With PBE, we obtain for a sheet of ZrMoS4 (+1% biaxial strain in its plane) an EA of 6.19 eV.
Calculations on a sheet of InSe (+1% biaxial strain in its plane) with PBE0@PBE yield an EA of 4.19 eV.
Calculations on an ultrathin sheet of BiAsSe2Te with HSE06@PBE (remark: doubtful) yield an EA of 4.72 eV.
Calculations on an ultrathin sheet of CaZnCl4 (lattice parameters set to CaCdCl4 values) with r2SCAN+D3(BJ) yield an EA of 3.62 eV.
Calculations on an ultrathin sheet of MoSSe (both in-plane lattice constants changed by +1.5%) with r2SCAN yield an EA of 4.43 eV.
Calculations on an ultrathin sheet of Ga4Te2SeS (both in-plane lattice constants changed by +2.4%) with LDA (remark: doubtful) yield an EA of 4.45 eV.
Calculations on an ultrathin sheet of ZrS2 (zirconium disulphide) (both in-plane lattice constants changed by +1.5%) with LDA yield an EA of 5.46 eV.
With HSE06, we obtain for a sheet of W2SSe3 (remark: doubtful) an EA of 3.77 eV.